DFT results

LiCuGa2Se4 in I-42m; sX-LDA; electron band mass: 0.16 m₀